* rock-salt KCl (space group Fm$\bar{3}$m): PBE shear modulus (VRH average) 9.46 GPa, polycrystalline Young's modulus (Hill) 23.92 GPa, elastic modulus C$_{11}$ 37.99 GPa, elastic modulus C$_{12}$ 6.35 GPa, elastic modulus C$_{44}$ 6.62 GPa, ν$_{VRH}$ 0.264 [expt.: shear modulus 10.5 GPa (treated as isotropic solid), Young's modulus 25 GPa (cubic, 293 K, polycrystalline average calculated from single-crystal elastic data), C11 40.5 GPa (B1, single crystal, 298 K, adiabatic), C12 7.11 GPa (NaCl type, single crystal, 298 K, adiabatic), C44 6.31 GPa (NaCl type, single crystal, 298 K, adiabatic), Poisson's ratio 0.27 (cubic, polycrystal, 293 K)]
* TaWMoRu (space group F$\bar{4}$3m): WC density of states N(E) averaged over approximately E$_F$ ± 0.2 eV 0.769 states/eV per atom, Fermi-surface average of v$_F$ 3.988 10⁵ m/s